- RaCdSiTe4 [Ama2, orthorhombic], substitutional Ta on the Si site: the study of a defect in HSE06 (with r²SCAN+rVV10's lattice and size correction) Ta's donor level below the conduction-band bottom, by HSE06 0.21 eV, defect's deepest level by HSE06, from the nearer band edge 0.21 eV